[HSE06] HgGa4Sb4Te [R3m], (0001) surface, ending in half a plane of Hg over Sb, from the bulk band edges: electron affinity = 3.94 eV
[r²SCAN] HfSb [P2₁3, #198], (110) face, Sb termination above HfSb: work function = 4.55 eV
[r²SCAN with HSE06 band edges] CuGaOS [P21/c], Ga on Cu's site, in the growth that favours it most (remark: further charges may be stable): formation energy with Fermi level at valence band top (charge +2) = 1.23 eV, formation energy with Fermi level at valence band top (charge +1) = 2.07 eV, formation energy with Fermi level at valence band top (charge 0) = 2.22 eV
[r²SCAN] W₅Ge₃ [I4/mcm, #140], (100) face, W termination above Ge: tensile surface stress averaged over directions = 2.8 N/m
[HSE06] In(SeH)Se [Cc, #9]: computed layer band gap = 1.89 eV
[HSE06] Ba2TiS4 [Pnma], F on S's site, site 4c at 0.19 0.25 0.4 (remark: further charges may be stable): transition level above valence band (+1/0) = 2.49 eV, transition level below conduction band (+1/0) = 0.47 eV
[HSE06] In2Se3 [Cc], (010) surface, ending in In over Se, from the bulk band edges: electron affinity = 5.22 eV [measured: In2Se3 (α): electron affinity = 3.6 eV (nanostructure, 57 nm thick nanosheet)]
[r²SCAN with HSE06 band edges] Y₄Ga₂O₉ [P2₁/c, #14], Cr_Ga defect, 4e site (0.45, 0.17, 0.12): transition level above valence band (0/-1) = 4.29 eV, transition level below conduction band (0/-1) = 1.04 eV, transition level above valence band (-1/-2) = 4.30 eV, transition level below conduction band (-1/-2) = 1.04 eV, transition level above valence band (-2/-3) = 5.00 eV, transition level below conduction band (-2/-3) = 0.34 eV
[r²SCAN] BaPdAuIn₂ [P4/nmm, #129], (001) face, Ba termination above In and, on the other side, Au termination above 2 In: mean surface energy = 0.84 J/m², mean tensile surface stress averaged over directions = -0.4 N/m
[r²SCAN+rVV10] C₇H₇N₂O₈Pr [P1̄, #2] (remark: 4f levels left out): computed least direct gap = 3.18 eV
[r²SCAN+rVV10] SbSe₂ [C2/m, #12], (201̄) face, Se termination above Se and Sb: cleavage energy = 22.2 meV/Å², tensile surface stress averaged over directions = 0.2 N/m
[r²SCAN+rVV10 with HSE06 band edges] MgCdGe₂As₄ [I4̄, #82], C_As defect, optimal growth conditions for forming the defect: formation energy with Fermi level in mid gap = 2.48 eV